HISS gives ordered Ge₀.₆Si₀.₄ (I4₁/amd) a volume of 21.3 Å³ per atom. DFT-PBEsol predicts that NaAsH₂ (Cm) has a formation energy of -0.11 eV per atom. PBEsol+D3(BJ) gives cubic GaN (ε_biax = +2.4% in the (110) plane) an energy relative to the unstrained cell of 16.29 meV/atom and a mean in-plane stress, positive in tension of 9.466 GPa. TPSS gives Pt₁₀InSn (C2/m) (remark: doubtful: it includes the strain energy of another functional's geometry) an energy of mixing from Pt5In and Pt5Sn in the C2/m structure of -2.963 meV/atom. BEEF-vdW predicts that Ta2WTiC4 (Amm2) has a density of states within about 0.2 eV of the Fermi level of 0.523 states/eV per atom. DD-r2SCANH gives Ag2AlGaS2Te2 (P1) a calculated band gap of 2.23 eV. DFT-HSE06 gives ZrSi₅N₈ (R3̄m) (using the ZrGe₅N₈ cell parameters) a calculated band gap of 2.25 eV. DFT-r2SCAN predicts that MgSF (C2/m) has a lowest optical phonon at the zone centre (negative if imaginary) of 111.9 cm⁻¹. RPA@r2SCAN gives cubic inverse perovskite Ca₃GeO a formation energy of -1.67 eV per atom. HISS gives GaSi₂Ge (R3m) a calculated band gap of 0.00 eV. DFT-PBEsol predicts that ZnBiO₂I (I4mm) has an electron effective mass of 0.24 electron masses. DFT-PBEsol gives NbV₇Ru₄ (Cm) a formation energy of -0.27 eV per atom. DFT-HSE06 predicts that MgHgGe2P4 (I-4) has a formation energy of -0.21 eV per atom. DFT-PBEsol gives TiTe (Pnma) a density of 7.073 g/cm³, a mean distance to the nearest neighbour of 2.681 Å, a lattice constant a of 6.726 Å, a lattice constant b of 3.678 Å, a lattice constant c of 6.660 Å and a mean distance from the Ti site to its 8 nearest neighbours of 2.864 Å. DFT-HSE06 predicts that LiCa₂AlO₄ (I4̄2m) has a calculated smallest direct gap of 5.399 eV. DFT-PBEsol predicts that TaNb₃AsN₃ (Pmm2) has a volume of 12.3 Å³ per atom. DFT-PBEsol predicts that KAg₂PO₃S (Cm) has a volume of 15.9 Å³ per atom. DFT-PBEsol gives B₅N₂P₂As (I4̄m2) (at a pressure of 2.5 GPa) (remark: without LO-TO splitting) a highest zone-center phonon of 926 cm⁻¹. PBE0 gives Tl₂TeSeO₆F₂ (Pm) a calculated band gap of 3.34 eV. DD-r2SCANH predicts that ordered Hf₀.₇₅Ti₀.₂₅O₂ (Immm) (using the Hf₃SiO₈ cell parameters) has a calculated smallest direct gap of 5.182 eV. DFT-PBEsol gives TaMoCo₂ (Cmmm) a bulk modulus of 261 GPa. r2SCANh gives Ca₂PF (Pmmn) (+3% equibiaxial strain in (001), other strain components zero) a calculated smallest direct gap of 2.164 eV, an energy relative to the unstrained cell of 16.42 meV/atom and a mean in-plane stress, positive in tension of 3.873 GPa. DFT-r2SCAN predicts that Ba2SnO4 (Fddd) (remark: without LO-TO splitting) has a highest zone-center phonon of 663 cm⁻¹. DFT-r2SCAN predicts that Ca₄TeSBr₂ (P2/m) has a density of 3.644 g/cm³, a mean distance to the nearest neighbour of 2.907 Å, a lattice constant a of 7.317 Å, a lattice constant b of 4.249 Å, a lattice constant c of 7.465 Å and a β of the conventional cell of 109.6 °.